Computed values

Q: What does r2SCAN give for the point defect Liᵢ⁰ in Ca₅MgS₆ in C2/m (36-atom cell)?
A: The largest displacement of a host atom is 0.327 Å.